Q: What does DFT (r2SCAN) give for monoclinic Pd2Cl5F3 (Cm, monoclinic) (-3.6% biaxial strain in the (001) plane, other dimensions held)?
A: The mean distance to the closest neighbouring atom is 2.098 Å, the smallest first-neighbour distance of palladium is 1.869 Å and the longest Pd–neighbour distance in the first coordination sphere is 2.406 Å.